Computed values

Within DFT (r2SCAN), lanthanum substituting for zirconium (LaZr) in ZrTiNi$_2$Ge$_2$ in R3m (substituted fraction x = 1/4) is found to have a lattice parameter along the a axis of 4.088 Å, a c of 20.35 Å, a mean dopant–neighbour distance over the 4 closest atoms of 2.644 Å and a lattice volume change on a per-atom basis of 3.683 %.